Calculated properties

Task: estimate the r2SCAN+rVV10 result for P63/mmc BN(0001) on graphene (remark: this method missed its lab check).
Answer: out-of-plane static dielectric constant of the film 3.26